At the r2SCAN level, As$_{\mathrm{Ge}}$ in Y$_{5}$Ge$_{3}$ (P6$_{3}$/mcm) (site fraction 1/12) shows an a-axis lattice constant of 8.497 Å, a c-axis length of 6.416 Å, an average bond length at the dopant site (11 nearest neighbors) of 3.236 Å and a relative change in mean atomic volume of -0.391 %.
According to SevenNet-l3i5 (machine-learned potential), Cd substituting for Sc (next to 12 Co, 1 Sc and 3 Zr) in Sc3ZrCo8 (R3m) (1 in 9) has a substitution energy E$_{sub}$ of 0.83 eV.
At the r2SCAN level, a neutral Pd vacancy (site 5 of 5) in Mg3Pd12Al (P4/mmm) (32-atom cell) shows an average outward displacement of the defect's nearest neighbors of -0.074 Å and a greatest distance moved by any host atom of 0.358 Å.
According to WC, K substituting for Y in YB6 (Pm-3m) (1 in 4) (remark: doubtful: it includes the strain energy of another functional's geometry) has a substitution energy E$_{sub}$ of 1.32 eV.